With r2SCAN, we obtain for NiPdAu2 [P4/mmm] an electric field gradient asymmetry η at the palladium nucleus of 0.37.